First-principles data

We ran r2SCAN on Ta4BTe5 in C2/m and found that its imaginary part of the interband dielectric function at 0.5 eV is 21, its imaginary part of the interband dielectric function at 0.75 eV is 18, its imaginary part of the interband dielectric function at 1 eV is 15, its imaginary part of the interband dielectric function at 1.25 eV is 17, its imaginary part of the interband dielectric function at 1.5 eV is 16 and its imaginary part of the interband dielectric function at 2 eV is 13.
We ran r2SCAN on Mo4MnSiB2 in I4/mcm and found that its distance between nearest boron atoms is 2.00 Å, its nearest-neighbour bond length d(Mo–B) is 2.30 Å, its nearest-neighbour bond length d(Mn–B) is 2.36 Å and its nearest-neighbour bond length d(Mo–Si) is 2.53 Å.
We ran r2SCAN on I6 O18 Rb2 Zr1 in R-3 and found that its heat of formation is -0.95 eV/atom.
We ran r2SCAN on Ba3 Ge2 O8 Sr1 in P-3m1 and found that its G is 28.2 GPa, its Young's modulus is 75.1 GPa, its Poisson ratio is 0.33, its mass per unit volume is 5.41 g/cc, its bulk modulus is 74.1 GPa and its Ranganathan–Ostoja-Starzewski anisotropy index is 2.9.